Computed values

According to r2SCAN, Fe5Sn in P-3m1, trigonal has a lowest optical phonon frequency at Γ (imaginary shown as negative) of 140.1 cm⁻¹.

At the rVV10 level, ZnSc2Hf in P4/mmm, tetragonal shows a DOS within ~0.2 eV of EF of 1.092 states/eV per atom and an average electron speed at the Fermi level of 2.135 10⁵ m/s.

At the MS2 level, SnGeSi in P3m1 (remark: doubtful: it includes the strain energy of another functional's geometry) shows an enthalpy of formation of 0.12 eV atom⁻¹.

At the r2SCAN level, LaPt2Zn2 in Fmmm, orthorhombic shows a theoretical E_gap of 0.00 eV.

At the PET-OMAD-S (machine-learned potential) level, PbGe8Si3 in P3m1, trigonal (remark: without LO-TO splitting) shows a highest optical phonon frequency at Γ of 377 cm⁻¹.

According to PET-OMat-S (machine-learned potential), Sc3NiIn2 in P4/mmm, tetragonal has a lowest optical phonon frequency at Γ (imaginary shown as negative) of 72.24 cm⁻¹.

According to vdW-DF2, BaNi3Ag2 in P6/mmm, hexagonal has an enthalpy of formation of -0.02 eV atom⁻¹.

At the LDA level, GaAl4As4Sb in Imm2 (remark: doubtful: it includes the strain energy of another functional's geometry) shows an enthalpy of formation of -0.38 eV atom⁻¹.

According to r2SCAN, Ge3Si in P3m1, trigonal (-1% biaxial strain in the (0001) plane) has a unit-cell parameter a of 3.909 Å, a unit-cell parameter c of 6.539 Å, a density ρ of 4.721 g/cm³, an average nearest-neighbor distance of 2.404 Å, a smallest first-neighbour distance of germanium of 2.395 Å and a longest Ge–neighbour distance in the first coordination sphere of 2.462 Å.

At the HSE06 level, MnTe in P63mc, hexagonal (on the lattice of CdTe) shows a maximum spin magnetic moment on a single atom of 4.758 μ_B. Measurements on unstrained MnTe (NiAs type, P63/mmc) find an ordered moment of 5 μB (for Mn).

According to vdW-DF3-opt1, PdAg in P-6m2 has an average volume per atom of 15.8 Å³ per atom.

At the r2SCAN level, RbK3Na4S4 in I4mm, tetragonal (+1.8% shear strain between [100] and [001]) (remark: without LO-TO splitting) shows a highest optical phonon frequency at Γ of 244 cm⁻¹.